Simulation summary

## Al(C2H5)Br2 adsorbed on Al-terminated γ-TiAl(110)
detailed balance with unit sticking on RPBE//rev-vdW-DF2 results
remark: the same calculation in rev-vdW-DF2 missed its lab check on binding energies
log10 of the rate constant for desorption in s⁻¹ at 200 °C: 8.6
log10 of the rate constant for desorption in s⁻¹ at 300 °C: 10.1
log10 of the rate constant for desorption in s⁻¹ at 400 °C: 11.2

## CH<sub>3</sub>C(CH<sub>2</sub>)OH adsorbed on Ru/Si-terminated CsCl-type RuSi(110)
detailed balance with unit sticking on r2SCAN+rVV10//rev-vdW-DF2 results
remark: the same calculation in rev-vdW-DF2 missed its lab check on binding energies
log10 of the rate constant for desorption in s⁻¹ at 200 °C: 6.6
log10 of the rate constant for desorption in s⁻¹ at 300 °C: 8.3
log10 of the rate constant for desorption in s⁻¹ at 400 °C: 9.5

## C<sub>2</sub>H<sub>6</sub> adsorbed on the Rh (211) facet
detailed balance with unit sticking on r2SCAN+rVV10//rev-vdW-DF2 results
remark: the same calculation in rev-vdW-DF2 missed its lab check on binding energies; the slab's lower magnetic state isn't used
log10 of the rate constant for desorption in s⁻¹ at 200 °C: 8.8
log10 of the rate constant for desorption in s⁻¹ at 300 °C: 9.7
log10 of the rate constant for desorption in s⁻¹ at 400 °C: 10.4

## Mo(C6H6)2 adsorbed on Mo(111)
detailed balance with unit sticking on r2SCAN+rVV10//rev-vdW-DF2 results
remark: the same calculation in rev-vdW-DF2 missed its lab check on binding energies
log10 of the rate constant for desorption in s⁻¹ at 200 °C: -2.5
log10 of the rate constant for desorption in s⁻¹ at 300 °C: 0.8
log10 of the rate constant for desorption in s⁻¹ at 400 °C: 3.1

## SiF<sub>2</sub>I<sub>2</sub> on the Si-terminated IrSi(011) surface (axes b < a < c)
detailed balance with unit sticking on rev-vdW-DF2 results
remark: this method missed its lab check on binding energies
log10 of the rate constant for desorption in s⁻¹ at 200 °C: 10.9
log10 of the rate constant for desorption in s⁻¹ at 300 °C: 11.9
log10 of the rate constant for desorption in s⁻¹ at 400 °C: 12.5

## NH<sub>3</sub> on the Si/Ti-terminated (0001) surface of Ti<sub>5</sub>Si<sub>3</sub>
detailed balance with unit sticking on optB88-vdW//rev-vdW-DF2 results
remark: the same calculation in rev-vdW-DF2 missed its lab check on binding energies; the program warned about an electronic state
log10 of the rate constant for desorption in s⁻¹ at 200 °C: 3.1
log10 of the rate constant for desorption in s⁻¹ at 300 °C: 5.3
log10 of the rate constant for desorption in s⁻¹ at 400 °C: 6.7

## SiF<sub>2</sub>I<sub>2</sub>/t-MoSi<sub>2</sub>(112) (Si-terminated)
detailed balance with unit sticking on optB88-vdW//rev-vdW-DF2 results
remark: the same calculation in rev-vdW-DF2 missed its lab check on binding energies
log10 of the rate constant for desorption in s⁻¹ at 200 °C: 10.7
log10 of the rate constant for desorption in s⁻¹ at 300 °C: 11.7
log10 of the rate constant for desorption in s⁻¹ at 400 °C: 12.4

## AlH<sub>2</sub>Cl on the Al-terminated (001) surface of θ-phase CuAl<sub>2</sub>
detailed balance with unit sticking on optB88-vdW//rev-vdW-DF2 results
remark: the same calculation in rev-vdW-DF2 missed its lab check on binding energies
log10 of the rate constant for desorption in s⁻¹ at 200 °C: -0.8
log10 of the rate constant for desorption in s⁻¹ at 300 °C: 2.3
log10 of the rate constant for desorption in s⁻¹ at 400 °C: 4.4

## adsorbed F atom on TiN(100) with mixed N–Ti termination
detailed balance with unit sticking on rev-vdW-DF2 results
remark: this method missed its lab check on binding energies
log10 of the rate constant for desorption in s⁻¹ at 200 °C: -43.7
log10 of the rate constant for desorption in s⁻¹ at 300 °C: -33.5
log10 of the rate constant for desorption in s⁻¹ at 400 °C: -26.4

## PF<sub>3</sub> adsorbed on Si-terminated MnP-type RhSi(011) (axes b < a < c)
detailed balance with unit sticking on RPBE//rev-vdW-DF2 results
remark: the same calculation in rev-vdW-DF2 missed its lab check on binding energies
log10 of the rate constant for desorption in s⁻¹ at 200 °C: 11.2
log10 of the rate constant for desorption in s⁻¹ at 300 °C: 12.0
log10 of the rate constant for desorption in s⁻¹ at 400 °C: 12.6

## Al(CH<sub>3</sub>O)I<sub>2</sub>/Al<sub>3</sub>Ta(110) (Al-terminated)
detailed balance with unit sticking on rev-vdW-DF2 results
remark: this method missed its lab check on binding energies
log10 of the rate constant for desorption in s⁻¹ at 200 °C: -13.5
log10 of the rate constant for desorption in s⁻¹ at 300 °C: -8.0
log10 of the rate constant for desorption in s⁻¹ at 400 °C: -4.1

## WO<sub>2</sub>F<sub>2</sub> adsorbed on the W (110) facet
detailed balance with unit sticking on optB88-vdW//rev-vdW-DF2 results
remark: the same calculation in rev-vdW-DF2 missed its lab check on binding energies
log10 of the rate constant for desorption in s⁻¹ at 200 °C: -21.0
log10 of the rate constant for desorption in s⁻¹ at 300 °C: -14.3
log10 of the rate constant for desorption in s⁻¹ at 400 °C: -9.6

## CH<sub>3</sub>C(CH<sub>2</sub>)OH/CoSi<sub>2</sub>(111) (Si-terminated)
detailed balance with unit sticking on optB88-vdW//rev-vdW-DF2 results
remark: the same calculation in rev-vdW-DF2 missed its lab check on binding energies
log10 of the rate constant for desorption in s⁻¹ at 200 °C: 8.5
log10 of the rate constant for desorption in s⁻¹ at 300 °C: 9.8
log10 of the rate constant for desorption in s⁻¹ at 400 °C: 10.8

## CH3F adsorbed on Al/Ir-terminated IrAl(110)
detailed balance with unit sticking on optB88-vdW//rev-vdW-DF2 results
remark: the same calculation in rev-vdW-DF2 missed its lab check on binding energies
log10 of the rate constant for desorption in s⁻¹ at 200 °C: 11.7
log10 of the rate constant for desorption in s⁻¹ at 300 °C: 12.1
log10 of the rate constant for desorption in s⁻¹ at 400 °C: 12.4

## AlHBr<sub>2</sub> on the Al/Sc-terminated (111) surface of Al<sub>3</sub>Sc
detailed balance with unit sticking on r2SCAN+rVV10//rev-vdW-DF2 results
remark: the same calculation in rev-vdW-DF2 missed its lab check on binding energies; some starts fell apart, so it may be short-lived
log10 of the rate constant for desorption in s⁻¹ at 200 °C: -4.0
log10 of the rate constant for desorption in s⁻¹ at 300 °C: -0.5
log10 of the rate constant for desorption in s⁻¹ at 400 °C: 1.9

## Cu(P(CH3)3)Cp adsorbed on Cu(111)
detailed balance with unit sticking on rev-vdW-DF2 results
remark: this method missed its lab check on binding energies
log10 of the rate constant for desorption in s⁻¹ at 200 °C: 5.0
log10 of the rate constant for desorption in s⁻¹ at 300 °C: 7.2
log10 of the rate constant for desorption in s⁻¹ at 400 °C: 8.6